Computed values

MnVCl6 in P1; r2SCAN+U+rVV10; 3d orbital population per Mn atom (occupied states) 5.1; band center ε_3d − E$_{VBM}$ of occupied Mn states -4.02 eV; 3d orbital population per V atom (occupied states) 3.4; band center ε_3d − E$_{VBM}$ of occupied V states -2.00 eV; 3p orbital population per Cl atom (occupied states) 5.4; band center ε_3p − E$_{VBM}$ of occupied Cl states -2.70 eV
CePtCd intermetallic in P-62m, No. 189; r2SCAN; 5d orbital population per Ce atom (occupied states) 2.3; E$_F$-referenced center of mass of the occupied Ce 5d partial DOS -2.52 eV; 4f orbital population per Ce atom (occupied states) 1.2; E$_F$-referenced center of mass of the occupied Ce 4f partial DOS -0.28 eV; 5d orbital population per Pt atom (occupied states) 9.1; E$_F$-referenced center of mass of the occupied Pt 5d partial DOS -3.28 eV
Sr$_2$RhIrGa$_4$ intermetallic in Amm2, No. 38; r2SCAN; 4p orbital population per Ga atom (occupied states) 2.3; E$_F$-referenced center of mass of the occupied Ga 4p partial DOS -2.86 eV
C$_2$H$_4$N$_4$O$_3$S in P2$_1$/c, No. 14; r2SCAN+rVV10; 2p orbital population per N atom (occupied states) 3.2; band center ε_2p − E$_{VBM}$ of occupied N states -5.91 eV; 3p orbital population per S atom (occupied states) 3.8; band center ε_3p − E$_{VBM}$ of occupied S states -3.68 eV
calcium gold bismuth oxide Ca$_4$AuBiO in I4mm, No. 107; r2SCAN+rVV10; 2p orbital population per O atom (occupied states) 5.4; E$_F$-referenced center of mass of the occupied O 2p partial DOS -4.50 eV
FeTi$_3$Sb$_2$P$_6$O$_{24}$ in R3, No. 146; r2SCAN+U; 5p orbital population per Sb atom (occupied states) 1.3; band center ε_5p − E$_{VBM}$ of occupied Sb states -6.32 eV; 3p orbital population per P atom (occupied states) 1.0; band center ε_3p − E$_{VBM}$ of occupied P states -7.50 eV; 2p orbital population per O atom (occupied states) 4.9; band center ε_2p − E$_{VBM}$ of occupied O states -5.36 eV
Zr$_2$NiPt intermetallic in Amm2, No. 38; r2SCAN; 4d orbital population per Zr atom (occupied states) 3.0; E$_F$-referenced center of mass of the occupied Zr 4d partial DOS -2.47 eV; 3d orbital population per Ni atom (occupied states) 8.8; E$_F$-referenced center of mass of the occupied Ni 3d partial DOS -2.17 eV; 5d orbital population per Pt atom (occupied states) 8.8; E$_F$-referenced center of mass of the occupied Pt 5d partial DOS -4.39 eV
C$_6$H$_{12}$Cl$_4$Hg$_2$N$_4$ in Fddd, No. 70; r2SCAN+rVV10; 1s orbital population per H atom (occupied states) 0.7; band center ε_1s − E$_{VBM}$ of occupied H states -5.53 eV; 3p orbital population per Cl atom (occupied states) 5.6; band center ε_3p − E$_{VBM}$ of occupied Cl states -1.95 eV
Mn$_3$Pd$_{12}$In intermetallic in P4/mmm, No. 123; r2SCAN; 3d orbital population per Mn atom (occupied states) 5.4; E$_F$-referenced center of mass of the occupied Mn 3d partial DOS -2.89 eV; 4d orbital population per Pd atom (occupied states) 9.4; E$_F$-referenced center of mass of the occupied Pd 4d partial DOS -2.64 eV; 5s orbital population per In atom (occupied states) 1.1; E$_F$-referenced center of mass of the occupied In 5s partial DOS -5.98 eV
Ta$_3$K$_3$Si$_2$O$_{13}$ in P-62m, No. 189; r2SCAN; 2p orbital population per O atom (occupied states) 5.0; band center ε_2p − E$_{VBM}$ of occupied O states -2.47 eV
Y4As3S in I4/mmm; r2SCAN; 4d orbital population per Y atom (occupied states) 2.0; 4s orbital population per As atom (occupied states) 1.5; E$_F$-referenced center of mass of the occupied As 4s partial DOS -11.19 eV; 4p orbital population per As atom (occupied states) 4.0; E$_F$-referenced center of mass of the occupied As 4p partial DOS -3.09 eV; 3p orbital population per S atom (occupied states) 4.7
Ag$_5$SbSe$_5$ in C2/m, No. 12; r2SCAN; 4d orbital population per Ag atom (occupied states) 9.8; E$_F$-referenced center of mass of the occupied Ag 4d partial DOS -3.99 eV; 5s orbital population per Sb atom (occupied states) 1.8; E$_F$-referenced center of mass of the occupied Sb 5s partial DOS -9.06 eV; 5p orbital population per Sb atom (occupied states) 2.5; 4p orbital population per Se atom (occupied states) 4.7
Ba3Sr2Au4Zn2 in P-3m1; r2SCAN+rVV10; 5p orbital population per Ba atom (occupied states) 6.0; E$_F$-referenced center of mass of the occupied Ba 5p partial DOS -13.98 eV; 5d orbital population per Au atom (occupied states) 9.8; E$_F$-referenced center of mass of the occupied Au 5d partial DOS -4.78 eV; 3d orbital population per Zn atom (occupied states) 10; E$_F$-referenced center of mass of the occupied Zn 3d partial DOS -7.55 eV
cesium gold arsenide Cs$_3$Au$_3$As$_2$ in R-3m, No. 166; r2SCAN+rVV10; 4p orbital population per As atom (occupied states) 4.2; band center ε_4p − E$_{VBM}$ of occupied As states -1.91 eV
lanthanum zirconium iridium germanide La$_2$ZrIr$_4$Ge$_3$ in P-4m2, No. 115; r2SCAN; 5d orbital population per La atom (occupied states) 2.1; E$_F$-referenced center of mass of the occupied La 5d partial DOS -2.78 eV; 4f orbital population per La atom (occupied states) 0.2; E$_F$-referenced center of mass of the occupied La 4f partial DOS -2.11 eV; 4d orbital population per Zr atom (occupied states) 3.0; E$_F$-referenced center of mass of the occupied Zr 4d partial DOS -2.85 eV
V$_4$CN in P2$_1$/c, No. 14; r2SCAN; 3d orbital population per V atom (occupied states) 3.8; E$_F$-referenced center of mass of the occupied V 3d partial DOS -2.32 eV; 2p orbital population per C atom (occupied states) 3.4; E$_F$-referenced center of mass of the occupied C 2p partial DOS -4.57 eV; 2p orbital population per N atom (occupied states) 4.1; E$_F$-referenced center of mass of the occupied N 2p partial DOS -6.30 eV